Simulation summary

Ta3ReS6Se2 (Cm), P substituting for Se, 1 in 4 / r2SCAN+D3(BJ) / density of states within about 0.4 eV of the Fermi level: 0.316 states/eV per atom
Co2Pt (I41/amd) / PBEsol+SOC / density of states within about 0.4 eV of the Fermi level: 1.181 states/eV per atom / largest spin moment on one atom: 1.733 μB / largest orbital moment on one atom, in size: 0.076 μB
Ti3Se4 (P63/m, #176), W on the Ti site, substituted fraction x = 1/12 / PBEsol (remark: doubtful: the average over energy may be far from the value at the Fermi level itself, and can even change the other way) / density of states within about 0.4 eV of the Fermi level: 0.564 states/eV per atom
TiTa (P4/mmm) / TASK / density of states within about 0.4 eV of the Fermi level: 1.507 states/eV per atom